compound & symmetry & system & functional & remark & isotropic ⁷⁷Se hyperfine coupling constant [MHz] & axial part b of the ⁷⁷Se hyperfine interaction (A∥ = a$_{iso}$ + 2b) [MHz] \\
\hline
diamond cubic Si & Fd$\bar{3}$m, cubic & selenium–germanium complex (SeSi–GeSi), charge +1, spin 1/2, about C3v symmetry, nucleus: Se with 3 Si at 2.49 to 2.51 Å and 1 Ge at 2.66 Å, part of the defect, 2.66 Å from the atom with the most spin & PBEsol on HSE06 geometries & probably depends on the cell's size; the isotropic part lacks core polarization; in a test radical the isotropic part was over 25% off the all-electron value & 1366 & -0.64 \\